DFT results

Crystal, Symmetry, Case, Functional, Formation energy of a surface O vacancy [eV]
W3Sc7O20, P21212, element: O, r²SCAN+U, 1.66
ordered inverse spinel VMg2O4, P4122, element: O, r²SCAN, 4.12
Y3BiO7, P-1, -, r²SCAN, 0.75
FeLi3O4, I-43m, element: O, r²SCAN+U, 0.95
VTaO5, P4/n, element: O, r²SCAN+U, 3.26
VCoO4, Cmcm, element: O, r²SCAN+U, 0.37
Ni2Y2O7, P-1, -, r²SCAN, 0.60
W8CuCa7O32, P-4, element: O, r²SCAN+U+rVV10, 4.06